Computed values

1. Lu₃Zn deposited on a-HfO₂: r²SCAN (remark: a learned potential made the glass; this method failed a lab check: effective work function on HfO₂) eWF 3.282 eV
2. film of TiAl₃(101) (I4/mmm) on InSiTe₃(0001) (P3̄1m): r²SCAN+rVV10 shortest interfacial contact distance 2.54 Å, interface dipole (ID) -0.12 eV
3. LaRh(001) (Cmcm)/6H SiC(101̄0) stack: r²SCAN+rVV10 with HSE06 band edges (remark: this method failed a lab check: a barrier's change between two metals on one substrate) n-type barrier height 1.62 eV, p-type barrier height 1.30 eV
4. BaAl₂O₄(0001) (P6₃22)/InSe(0001) (R3m) interface: r²SCAN+rVV10 with HSE06 band edges band offset VBM(BaAl₂O₄) − VBM(InSe) -1.16 eV, band offset CBM(BaAl₂O₄) − CBM(InSe) 3.35 eV
5. IrTe2 on 4H-SiC(0001): r²SCAN with HSE06 band edges (remark: this method failed its lab check) n-type barrier height 1.30 eV, p-type barrier height 1.84 eV
6. SiGe(110) contacted by LaRu₂: r²SCAN interfacial energy -1.40 J/m^2
7. F impurity on the O site at the Au(001)/β-Ga₂O₃(100) interface, sheet concentration of 0.71×10¹⁴ atoms/cm²: r²SCAN (remark: an idealized interface; this method failed its lab check on Si and Ge) interface segregation energy, referenced to the dopant in bulk β-Ga₂O₃ -0.35 eV, electron barrier change due to interface doping, ΦBn(doped) − ΦBn(clean) -0.01 eV
8. Ag(111) deposited on rutile-type MgF₂(110): r²SCAN+rVV10 (remark: this method failed a lab check: a work of adhesion's change between two substrates) interface separation energy 0.49 J/m^2, W_adh (upper limit 2 × metal surface energy) 0.49 J/m^2, θc 127 degrees
9. O-terminated diamond(100) contacted by CaAu₅: r²SCAN interfacial energy -1.44 J/m^2
10. Td-WTe₂/single-layer arsenene junction: r²SCAN+rVV10 with HSE06 band edges (remark: this method failed a lab check: a barrier's change between two contacts, against spectra) n-type barrier height 1.175 eV, p-type barrier height 0.929 eV
11. Fm-3m ZrB12(110) on Fd-3m Gd2Sn2O7(110): r²SCAN+rVV10 with HSE06 band edges (remark: this method failed a lab check: a barrier's change between two metals on one substrate; 4f levels left out) n-type barrier height 2.42 eV, p-type barrier height 2.13 eV
12. Ibam Ba2ZnBi2(010) on I-42d CuGaSe2(101): r²SCAN+rVV10 work of separation per unit area 0.67 J/m^2, shortest interfacial contact distance 2.86 Å, interface dipole (ID) -1.89 eV